Computed values

We ran HSE on the (Al(Ga)–V(Ga)) defect complex in hexagonal gallium nitride (charge -2, spin 1/2, about C1 symmetry, nucleus: Al with 4 N at 1.80 to 1.92 Å, part of the defect, 3.88 Å from the atom with the most spin) (remark: the isotropic part lacks core polarization) and found that its smallest-magnitude principal component of A(²⁷Al) is -0.36 MHz, its ²⁷Al principal hyperfine constant A_ii (middle in magnitude) is -1.26 MHz and its largest-magnitude principal value of the ²⁷Al hyperfine tensor is -1.31 MHz.
We ran PBE0-D3(BJ)/SMD//B3LYP-D4 with no outer waters on the aqueous conversion of [Cr(HO2)2(OH)(H2O)3] (octahedral, quartet, ligand bound by 2 O, protonated at O ×2) to [Cr(HO2)(O2)(H2O)3] (octahedral, quartet, ligand bound by 3 O, protonated at O) (balanced by liquid water; ligand, in any protonation state: peroxide) (remark: not checked against measurements) and found that its standard Gibbs energy difference (products − reactants) at 25 °C is 7.1 kJ mol⁻¹.
We ran r2SCAN+rVV10 on a cluster of 6 Pd atoms on Ru(0001) precovered with 0.25 ML of O at hcp sites in a (2×2) pattern (most favorable adsorption geometry found, cluster unreacted with the surface) (remark: this method missed its lab check; a larger cell may hold a lower, longer shape; rests on an intact structure that is metastable against reacting with the surface; the slab's magnetism may be an artefact; this method wrongly makes the bulk metal magnetic) and found that its excess energy per atom relative to the bulk metal is 0.52 eV.
We ran HSE on oxygen interstitial (O_i) in amorphous In-Zn oxide with In:Zn = 1:5 (at a site where it rests at charge 0 as a peroxide ion, with O bonded to Zn at 1.96 Å, Zn at 2.01 Å, Zn at 2.17 Å, and O bonded to Zn at 2.05 Å, In at 2.20 Å) (remark: a learned potential made the glass; not checked against measurements, and a related check on crystals missed; a single hole may be bound too weakly; one site in one model; a lower form of another sort isn't counted) and found that its U_eff is -0.90 eV.
We ran rev-vdW-DF2 on Al(CH3)3Cl(ads) → Al(CH3)3(ads) + Cl(ads) on the Rh(111) surface (remark: an earlier saddle may be higher; the saddle is mainly another motion than the bond's breaking; further bonds break past the saddle) and found that its Al-Cl bond length in the transition state (breaking bond) is 3.39 Å, its abs(ν_imag) at the TS, rigid slab is 41 cm⁻¹, its Bader charge on the adsorbate in the transition state (net) is -0.37 e and its ZPE correction to the forward barrier is -0.06 eV.
We ran DD-RSH-CAM on Al(i) in γ-indium monoselenide (space group R3m, no. 160) (remark: the guest may have taken a host atom's site; this charge state isn't settled) and found that its minimum Al–Se interatomic distance in charge state +2 is 2.41 Å.
When hexagonal 2H-MoSe2 (P63/mmc) with Mo sites 3.12% occupied by Ta (5.0×10²⁰ dopants/cm³) (bulk layered material, ordered neutral dopants, lattice constants fixed at pristine r2SCAN+rVV10 values, SOC neglected) is calculated with TASK on r2SCAN+rVV10 geometries (remark: the same calculation in HSE06 missed its lab check), the theoretical doped-minus-undoped band gap difference using the host-like band edges is -0.037 eV.
We ran BEEF-vdW on rescaled rev-vdW-DF2 geometries on subsurface interstitial H under the Si-terminated TaSi2(10-12) surface (1.0 H atoms/nm², most stable site 2.15 to 4.3 Å deep) (remark: the same calculation in rev-vdW-DF2 missed its lab check on pure metals) and found that its hydrogen absorption energy E_abs referenced to gas-phase 1/2 H2 (negative values are exothermic) is 0.86 eV and its energy with respect to surface-adsorbed H is 1.08 eV.
We ran r2SCAN+rVV10 on EtCOOH adsorbed on amorphous SiO2 with 4.1 OH per nm² (non-dissociative adsorption, θ = 0.69 nm⁻²) (remark: one small patch, and a learned potential made the glass; the surface is metastable, as it has a lower form) and found that its total Bader charge summed over the adsorbate atoms, net of nuclear charge is 0.01 e and its adsorption-induced vacuum level shift is 0.04 eV.
When an (100)-oriented 180° domain boundary in polar orthorhombic HfO2, space group Pca2_1 (with the tetragonal pattern kept and the polar layers in register) is calculated with r²SCAN (remark: not checked against measurements), the γ_DW is 247.8 mJ/m², the coherent domain-wall motion barrier per step, with O kept in its cation tetrahedron is 116.1 mJ/m² and the polarization step across the wall, oxygen staying in its cation tetrahedron is 104.2 μC/cm2.
When Si_3≡Si• near SiO2 on Si0.75Ge0.25(001) strained to the Si lattice (0.8 Å into the Si0.75Ge0.25 from interface 2, total charge 0, reaction: Si• + H2O → Si-OH + H) is calculated with HSE06 + transition-state theory with a kT/h prefactor (remark: one path at one site in one model; the bonds that change differ from those named; the released atom ends up bonded, not free; the reactants have a lower arrangement; not checked against measurements), the log10 of the forward rate constant (s⁻¹) from the ZPE-corrected barrier at 125 °C is 3.1 and the log10 of the forward rate constant (s⁻¹) from the ZPE-corrected barrier at 400 °C is 7.3.
When Ti(i) in cubic calcium fluoride is calculated with DD-RSH-CAM (remark: a lower state may be missing; the guest may have taken a host atom's site; a further charge may be stable; this method missed its lab check), the most positive thermodynamically stable charge state is 4 e.
When Mg substituting for Ti at the 180° domain wall on (100) in tetragonal PbTiO3 (epitaxially strained to SrTiO3 (a and b fixed), charge state q = -2, defect at fractional coordinates (0.5, 0.5, 0.5) of the non-polar parent cell, one defect per 65 Å² of wall, planar wall motion) is calculated with PBEsol on r2SCAN+rVV10 geometries (remark: not checked against measurements), the barrier to domain-wall motion in the defect-free reference, same wall area is 0.317 eV.
When As-site-doped InAs (F-43m) with 2.8×10²⁰ Bi atoms per cm³ (1.56% of that sublattice) (regular array of uncharged dopant atoms, r2SCAN+rVV10-optimized cell of the undoped host, spin-orbit effects omitted) is calculated with TASK on r2SCAN geometries (remark: not checked against measurements), the number of free carriers each dopant contributes to the host bands is 0.00.
We ran ωB97M(2)//PBE0-D3(BJ) on the gas-phase reaction AgCl(CNMe) → AgCl + CNMe (CNMe: methyl isocyanide) (remark: not checked against measurements) and found that its BDE at 298 K is 163.7 kJ mol⁻¹.
We ran RPBE//r2SCAN+rVV10 on the reaction GeH4(g) → GeH3* + H* (dissociative adsorption) at the two atoms of one dimer (bare Si and bare Si) on clean 2×1-reconstructed Si(001) surface with one Ge impurity just beneath the reaction site (2.36 nm² supercell) (remark: r2SCAN+rVV10 missed its lab check on barriers) and found that its activation energy from the adsorbed state is 0.34 eV, its saddle-point energy relative to the separated reactants is 0.29 eV and its energy barrier of the reverse step is 2.10 eV.